DFT results

Within r2SCAN molecular dynamics, one impact of a neutral 50 eV Ar atom on α-quartz SiO$_{2}$(0001) with 9.7 geminal silanols per nm² after substituting Cl for 6.3 OH per nm² (incident along the normal, aimed at a point 0.1 Å from the highest Si atom, on a line that passes 1.97 Å from Cl 2.7 Å above the top and 1.32 Å from H 1.7 Å above the top, slab at 0 K, depths below the host's highest atom, negative above it) (remark: one trajectory, not a mean) is found to have a distance from the projectile to its nearest atom (at 26.5 fs) of 2.13 Å, a distance from the projectile to its nearest atom (at 30.9 fs) of 2.04 Å, a distance from the projectile to its nearest atom (at 39.8 fs) of 1.62 Å, a distance from the projectile to its nearest atom (at 87.7 fs) of 3.14 Å, a distance from the projectile to its nearest atom (at 209 fs) of 3.13 Å and a distance from the projectile to its nearest atom (at 331 fs) of 3.85 Å.